Computed values

Q: What does LDA give for a two-dimensional (2D) nanosheet of SnS$_{2}$?
A: The ionization potential is 6.88 eV.

Task: estimate the PBEsol result for a two-dimensional (2D) nanosheet of ZnWO$_{4}$.
Answer: ionization potential 7.64 eV